Compound	Case	Functional	Remark	Infrared intensity (per cell, field normal to the surface) [km/mol]
α-cristobalite SiO2(101) with 4.9 single silanols per nm²	band of the rock of CH3 bonded to Si (mixed with the antisymmetric Si-C stretch of CH3 bonded to Si; the 2nd highest in wavenumber of 3 such; 2 modes per cell) at the reacting site before the step O-SiMe3* + SiH2(NEt2)2 → O-SiH2(NEt2)* + SiMe3(NEt2) (earlier: SiMe3(NMe2) binds at O-H and loses NMe2 as HNMe2), 1.6 nm² cell	rev-vdW-DF2	not checked against measurements	0.2